Computed values

rock-salt MgO with 8 Be for Mg in 16 formula units (lowest arrangement found, stress-free, space group I41/a) was studied in DD-PBE0 on r2SCAN+rVV10 geometries (remark: not checked against measurements; the rock-salt cell is probably only metastable; the rock-salt cell is far from its ideal form), where its theoretical band gap equals 8.24 eV.